Calculated properties

- amorphous InZnO_x (In/Zn = 5/1), O atom (bonded to 3 In and 1 Zn at 2.08 to 2.35 Å), quenched structure 2, no defects: r²SCAN with semicore states (remark: such values missed their lab check; a learned potential made the glass; the sign means little, as η is near 1) C_Q (e²qQ/h) of ¹⁷O 2.25 MHz
- melt-quenched amorphous InGaZnO₄ (quench rate 270 K/ps), O atom (bonded to 2 Ga and 2 Zn at 1.89 to 2.15 Å), quenched structure 7, no defects: r2SCAN meta-GGA (remark: such values missed their lab check; a learned potential made the glass) C_Q (e²qQ/h) of ¹⁷O -2.39 MHz, electric field gradient asymmetry parameter 0.59
- amorphous In-Zn oxide (In:Zn = 1:3), O atom (bonded to 5 Zn; to 4 Zn without the defect; 3.75 Å from the defect) at interstitial H (charge -1; as a hydroxyl; nearest metals Zn at 2.2 Å, Zn at 2.4 Å, Zn at 2.4 Å, Zn at 2.4 Å and Zn at 2.4 Å): HSE06 on r²SCAN geometries (remark: such values missed their lab check; a learned potential made the glass; it may ionize in a larger cell; metals trap two of the electrons, and in HSE06 such forms are almost never as stable as charge +1) C_Q (e²qQ/h) of ¹⁷O 2.67 MHz
- amorphous GaZnO_x (Ga/Zn = 2/1), O atom (bonded to 3 Ga; 3.66 Å from the defect) at an O vacancy holding two H (charge +2; as one H on metal and a hydroxyl; the missing O was bonded to 3 Ga; nearest metals Ga at 1.6 Å, Ga at 2.0 Å, Ga at 2.3 Å, Zn at 3.1 Å and Ga at 3.2 Å): r2SCAN meta-GGA (remark: such values missed their lab check; a learned potential made the glass) C_Q (e²qQ/h) of ¹⁷O 5.50 MHz, electric field gradient asymmetry parameter 0.38